Simulation summary

With HSE06, we obtain for a defect pair of a tin atom occupying a hafnium lattice site and a calcium atom occupying a hafnium lattice site (Sn_Hf–Ca_Hf) in monoclinic HfO2 (charge -1, spin 1/2, about C1 symmetry, nucleus: Hf with 7 O at 2.04 to 2.21 Å, 3.14 Å from the atom with the most spin) (remark: this charge is never the stable one; the isotropic part lacks core polarization) a ¹⁷⁷Hf Fermi contact hyperfine interaction of -8.78 MHz and an axial part (A∥ − A_iso)/2 of the ¹⁷⁷Hf hyperfine tensor of -0.43 MHz. With r2SCAN on HSE06 geometries, we obtain for a defect pair of a missing oxygen atom and a nitrogen atom occupying an oxygen lattice site (v_O–N_O) in HfO4Zr in #7 (polar orthorhombic phase, Hf and Zr in alternate (001) planes, charge 0, spin 1/2, on the O site with 1 Hf and 2 Zr at a mean 2.11 Å and the O site with 2 Hf and 2 Zr at a mean 2.19 Å, about C1 symmetry, nucleus: Hf with 6 O at 2.06 to 2.27 Å and 1 N at 2.15 Å, 6.39 Å from the atom with the most spin) (remark: the isotropic part lacks core polarization) a ¹⁷⁷Hf Fermi contact hyperfine interaction of 25.9 MHz and an axial part (A∥ − A_iso)/2 of the ¹⁷⁷Hf hyperfine tensor of 0.93 MHz. Calculations on a defect pair of silicon on the hafnium site and silicon on the hafnium site (Si_Hf–Si_Hf) in hafnon (HfO4Si) (charge +1, spin 1/2, about C1 symmetry, nucleus: Hf with 8 O at 2.07 to 2.30 Å, 4.23 Å from the atom with the most spin) with HSE06 (remark: the isotropic part lacks core polarization) yield a ¹⁷⁷Hf Fermi contact hyperfine interaction of -1.27 MHz and an axial part (A∥ − A_iso)/2 of the ¹⁷⁷Hf hyperfine tensor of 0.13 MHz.